Computed values

MgMnRh2 in Fm-3m, no. 225 by BLYP (remark: not the ground state) → calculated band-gap energy 0.0 eV
alpha-PbO2-type SnO2 in Pbcn by SCAN+rVV10 → photon energy at which the absorption coefficient reaches 10 μm⁻¹ 4.007 eV, spectral reflectance at 589 nm 13.23 %, real refractive index (589 nm) 2.142, 589 nm extinction coefficient 0.054, real refractive index (193 nm) 2.268, 193 nm extinction coefficient 0.641; vs observed: SnO2 (P42/mnm): refractive index = 2.09 (at 589 nm)
ScIn3Se4Te2 in Cm, no. 8, fixed ScSb3Se4Te2 cell by B3LYP → calculated band-gap energy 0.9 eV
TiFeCoSi in P42/mmc, no. 131 by r²SCAN → DOS within ~0.4 eV of E_F 0.672 states/eV per atom
W3Mo4 in Fmm2, no. 42, at a pressure of 2 GPa by GGA-PBEsol → DOS within ~0.2 eV of E_F 0.577 states/eV per atom
TlRbLa2O4 in P-6m2, no. 187 by evGW@r2SCAN → calculated direct band gap 3.732 eV
tellurobismuthite (Bi2Te3), ε_[0001] = +1.6%, uniaxial by HISS → calculated band-gap energy 1.1 eV; vs observed: unstrained Bi2Te3 (R-3m): band gap = 0.15 eV (0 K)
Sn3ZnS4 in Pm-3m, no. 221 by PET-OMat-S (machine-learned potential) → longitudinal sound speed in the polycrystalline material 4.287 km/s, aggregate shear-wave velocity V_S 2.294 km/s, Debye characteristic temperature from elastic data 267.6 K
Hg2Mg5S4Se3 in R3m, no. 160 by r²SCAN → calculated band-gap energy 0.7 eV
Na2LiFeH6 in P-3m1, spins up-up-down by vdW-DF-cx → net magnetic moment μ 0.0 μ_B/atom
Ag8Pb in I4/mmm, no. 139 by PET-OMat-S (machine-learned potential) → E_f 0.0 eV per atom
ordered In0.5Ga0.5S0.5Se0.5 in R3m, no. 160, +0.8% isotropic strain within the (0001) plane by HSE06+D3 → average volume per atom 26 A^3/atom
Mn6Zn7 in R-3m, no. 166 by MACE-MPA-0 (machine-learned potential) (remark: not the ground state) → E_f 0.1 eV per atom
ordered Cd0.5Zn0.5GeAs2 in I-4, no. 82, ε_[001] = +0.8%, uniaxial by HSE → average volume per atom 24 A^3/atom
NaInO2 in R-3m, no. 166, uniaxially strained by -2.4% along [1-100], zero transverse strain by HSE → mean nearest-neighbor separation 2.230 angstrom, smallest first-neighbour distance of oxygen 2.173 angstrom, largest O–ligand distance in the first coordination shell 2.431 angstrom
Sr2FeNbO6 in C2/m, no. 12, uniaxially strained by +2.4% along [010], zero transverse strain by HISS (remark: not the ground state) → net magnetic moment μ 0.5 μ_B/atom
CoPt7 in Fm-3m, no. 225, AFM, alternating (001) planes by GGA-PBEsol → DOS within ~0.4 eV of E_F 1.458 states/eV per atom, largest local magnetic moment (spin contribution) 2.036 μB
C10H4N4S4 in P21/c by rVV10 → min. optical phonon freq. at Γ (imag. as negative) 40.48 1/cm
Sc5AlGaN7 in R3m, no. 160, -1% isotropic strain within the (0001) plane by r²SCAN → E(ε) − E(0) 3.841 meV per atom, mean in-plane stress σ_∥ (positive = tensile) -5.496 GPa
AgC2N3 in Pnma, no. 62 by GGA-PBEsol → calculated band-gap energy 3.3 eV
Y6Ir3CoNi2Zn3 in Imm2, no. 44, ε_[001] = -1.5%, uniaxial by r²SCAN → largest Y–ligand distance in the first coordination shell 3.556 angstrom
NaSnF2I in P21/m, no. 11 by DFT-LDA (remark: doubtful: it includes the strain energy of another functional's geometry) → E_f -2.2 eV per atom
Ti2Fe7 in Fmmm by MACE-MPA-0 (machine-learned potential) → bulk modulus 151 GPa
BaBi2Ta2O9 in I4/mmm, no. 139 by r²SCAN → 50th-percentile optical transition energy 6.848 eV